Computed values

Q: What does DFT (PBEsol) give for Br substituting for S in Ag2S in Cmcm (under -2.4% of biaxial strain in the (001) plane, 1 in 8)?
A: The substitution energy is 1.1 eV.